Computed values

At the DFT (r2SCAN) level, Mo<sub>2</sub>NbTa<sub>3</sub> in P4/mmm shows a density of states within about 0.4 eV of the Fermi level of 0.944 states/eV per atom.